Computed values

Within r2SCAN, Ba2Ti6O11N2 (space group Cm, No. 8) is found to have a formation energy of -3.10 eV/atom. Within r²SCAN shifted to the HSE06 gap, RbTbMo2O8 (space group P-3m1, No. 164) (remark: 4f levels left out) is found to have an onset of direct absorption at 1 per μm of 5.63 eV, a calculated onset above band gap of 0.08 eV, an onset of direct absorption at 10 per μm of 5.76 eV, a direct absorption at 589 nm of 0.00 per μm and an efficiency of an ideal solar cell 0.5 μm thick by direct absorption of 0.0 %. Zr2Ni2Zn (space group Immm, No. 71) was studied in r2SCAN, where its bulk modulus equals 147 GPa. Within r²SCAN+U, Sr6MnIn(BO3)6 (space group P-1) is found to have a site moments (Mn) of 3.39 μB.